Relaxed structures from a DFT study of a free-standing 0.98 nm diameter [0001] nanowire of Al3Ir (P63/mmc); 38 atoms per repeat

They can include metastable forms, forms that only their symmetry keeps from distorting, and reference structures, such as a clean host or a free molecule. Many lattices were held, and may come from another functional.

A wire (28 Al and 10 Ir atoms), relaxed in PBEsol:
38
Lattice="7.7377 0 0 0 19.9 0 0 -9.95 17.2339" pbc="T F F"
Al 7.143 5.989 4.535
Ir 1.954 5.924 4.694
Al 4.545 5.99 4.672
Al 0.665 3.727 5.215
Al 3.298 3.914 5.614
Ir 5.842 3.95 5.704
Al 0.589 8.015 5.709
Al 3.187 7.896 5.776
Ir 5.778 7.909 5.844
Al 2.067 1.501 6.602
Al 4.908 1.747 6.745
Al 1.547 5.869 7.005
Al 6.187 5.93 7.041
Al 7.334 3.19 7.582
Ir 2.092 3.742 7.901
Al 4.435 8.108 8.045
Al 7.066 8.547 8.01
Al 4.631 4.045 8.078
Ir 1.891 8.013 8.06
Al 0.665 1.402 9.223
Al 3.298 1.841 9.187
Ir 5.842 1.937 9.174
Al 3.102 5.905 9.156
Ir 5.642 6.209 9.333
Al 0.399 6.762 9.653
Al 1.546 4.02 10.193
Al 6.185 4.081 10.229
Al 2.822 8.204 10.488
Al 5.663 8.45 10.632
Ir 1.954 2.041 11.388
Al 7.143 1.935 11.525
Al 4.545 2.053 11.457
Ir 1.89 6 11.531
Al 4.434 6.036 11.62
Al 7.067 6.222 12.019
Ir 5.778 4.025 12.54
Al 3.187 3.96 12.563
Al 0.589 3.96 12.699

A wire (28 Al and 10 Ir atoms), relaxed in PBEsol:
38
Lattice="7.7377 0 0 0 19.9 0 0 -9.95 17.2339" pbc="T F F"
Al 4.495 6.012 4.522
Al 7.111 6.012 4.522
Ir 1.934 5.945 4.612
Al 0.601 3.858 5.47
Al 3.268 3.858 5.47
Ir 5.803 3.973 5.685
Al 0.626 8.003 5.671
Al 3.243 8.003 5.671
Ir 5.803 7.958 5.775
Al 1.934 1.586 6.66
Al 5.803 1.749 6.754
Al 1.934 5.93 6.91
Al 5.803 5.976 6.937
Ir 1.934 3.82 7.95
Al 4.435 3.827 7.954
Al 7.171 3.827 7.954
Ir 1.934 8.015 8.018
Al 4.47 8.259 8.011
Al 7.137 8.259 8.011
Al 0.601 1.691 9.223
Al 3.268 1.691 9.223
Ir 5.803 1.935 9.216
Al 0.567 6.124 9.28
Al 3.302 6.124 9.28
Ir 5.803 6.13 9.284
Al 1.934 3.974 10.297
Al 5.803 4.02 10.323
Al 1.934 8.201 10.48
Al 5.803 8.364 10.574
Ir 1.934 1.992 11.459
Ir 1.934 5.977 11.549
Al 4.495 1.947 11.563
Al 7.112 1.947 11.563
Al 4.47 6.092 11.764
Al 7.137 6.092 11.764
Ir 5.803 4.005 12.622
Al 0.626 3.938 12.712
Al 3.243 3.938 12.712

A wire (28 Al and 10 Ir atoms, spin-polarized), relaxed in r2SCAN:
38
Lattice="7.7377 0 0 0 19.9 0 0 -9.95 17.2339" pbc="T F F"
Al 7.137 6.01 4.529
Al 4.545 5.999 4.649
Ir 1.965 5.938 4.665
Al 0.672 3.796 5.254
Al 3.311 3.922 5.595
Ir 5.846 3.959 5.707
Al 0.595 8.011 5.691
Al 3.188 7.91 5.757
Ir 5.767 7.927 5.819
Al 2.178 1.526 6.617
Al 4.915 1.763 6.753
Al 1.578 5.874 6.98
Al 6.155 5.949 7.024
Al 7.318 3.163 7.566
Ir 2.075 3.737 7.899
Al 4.422 8.12 8.03
Al 7.06 8.479 7.971
Al 4.633 4.043 8.076
Ir 1.886 8.006 8.054
Al 3.311 1.829 9.204
Ir 5.846 1.944 9.18
Al 3.1 5.907 9.158
Al 0.672 1.471 9.263
Ir 5.658 6.214 9.336
Al 0.414 6.787 9.668
Al 1.578 4.001 10.21
Al 6.155 4.076 10.253
Al 2.817 8.187 10.48
Al 5.553 8.424 10.618
Ir 1.965 2.023 11.415
Al 7.137 1.94 11.544
Al 4.545 2.04 11.477
Ir 1.886 5.991 11.527
Al 4.422 6.027 11.639
Al 7.06 6.155 11.979
Al 3.187 3.95 12.585
Ir 5.767 4.012 12.569
Al 0.595 3.941 12.705
